First-principles data

DFT-r2SCAN predicts that ordered Sn0.25Si0.25Ge0.5 [P-4m2, No. 115] (-0.75% biaxial strain in the (001) plane) has a volume of 24.5 Å³/atom. DFT-r2SCAN gives YRu2GeSi [I4mm] (+1% biaxial strain in the (001) plane) an energy relative to the unstrained cell of 3.156 meV/atom and a mean in-plane stress, positive in tension of 2.937 GPa. HSE06+BSE gives NaAg2AlF6 (sodium silver aluminum fluoride) [Fm-3m, No. 225] a binding energy of the lowest direct exciton of 2.176 eV. DFT-r2SCAN predicts that HfSe [I41md] has a volume of 19.4 Å³/atom. HSE12 gives GaB2As3 [P3m1, No. 156] a computed smallest direct gap of 1.522 eV. DFT-r2SCAN predicts that Pb2SrS3 [Immm] has a lowest optical phonon at the zone centre (negative if imaginary) of 37.98 cm⁻¹. DFT-r2SCAN gives Sc2S3 [R-3c] (-0.8% biaxial strain in the (11-20) plane) a lattice constant a of 6.427 Å, a lattice constant c of 17.48 Å, a density of 2.942 g/cm³, a mean distance to the nearest neighbour of 2.544 Å, a shortest distance from S to its first shell of neighbours of 2.544 Å and a longest distance from S to its first shell of neighbours of 2.616 Å. Experiment gives unstrained Sc2S3 (Fddd) a density of 2.897 g/cm³ (pycnometry). DFT-PBEsol gives intermetallic TaAu3 [P-6m2, No. 187] a resistivity from phonons at 300 K (in the basal plane) of 11.32 μΩ cm, a resistivity from phonons at 300 K (along c) of 19.77 μΩ cm, an electron-phonon coupling constant λ of 0.372 and an electrons' mean free path at 300 K of 9.397 nm. PET-MAD-S 1.6 (machine-learned potential) predicts that In2Al2AsBi3 [R3m, No. 160] (remark: metallic, and in good metals electrons carry most of the heat; the lattice part leaves out scattering by electrons, so may be too high) has a lowest optical phonon at the zone centre (negative if imaginary) of 27.13 cm⁻¹, a mean lattice thermal conductivity at 300 K of 7.433 W/(m K), a lattice thermal conductivity across the c axis at 300 K of 8.938 W/(m K), a lattice thermal conductivity along the c axis at 300 K of 4.423 W/(m K) and a mean lattice thermal conductivity at 300 K with a single isotope of each element of 7.435 W/(m K). r2SCAN-L predicts that intermetallic Al2RuPd [Fm-3m, No. 225] (on the lattice of Hf2RuPd) has a computed band gap of 0.00 eV. PET-MAD-S 1.6 (machine-learned potential) gives intermetallic BaMg2Ag2 [I4/mmm, No. 139] a lowest optical phonon at the zone centre (negative if imaginary) of 84.56 cm⁻¹. MACE-MPA-0 (machine-learned potential) gives Zn2Hg2SSe3 [P3m1, No. 156] a formation energy of -0.44 eV/atom. DFT-PBEsol gives intermetallic Mg2AuIn [P4/mmm, No. 123] a resistivity times mean free path, ρλ (mean over directions) of 8.470 10⁻¹⁶ Ω m², a resistivity times mean free path, ρλ (along c) of 7.576 10⁻¹⁶ Ω m², a Poisson's ratio (Hill average) of 0.372, a longitudinal speed of sound in a polycrystal of 3.455 km/s, a transverse speed of sound in a polycrystal of 1.561 km/s and an elastic Debye temperature of 195.1 K. PET-MAD-S 1.6 (machine-learned potential) gives Tl2SnZn2Te4 (thallium tin zinc telluride) [C2/m, No. 12] a formation energy of -0.41 eV/atom. PET-MAD-S 1.6 (machine-learned potential) predicts that TaNb2VN4 (tantalum niobium vanadium nitride) [P3m1, No. 156] has an elastic constant C44 of 211.6 GPa, a Poisson's ratio (Hill average) of 0.192, a longitudinal speed of sound in a polycrystal of 7.774 km/s, a transverse speed of sound in a polycrystal of 4.801 km/s and an elastic Debye temperature of 723.8 K. DFT-r2SCAN gives KAlO2 (potassium aluminate) [P63/mmc, No. 194] a formation energy of -2.60 eV/atom. As measured, KAlO2 (Pbca) has a formation enthalpy of -1141 kJ/mol (298 K).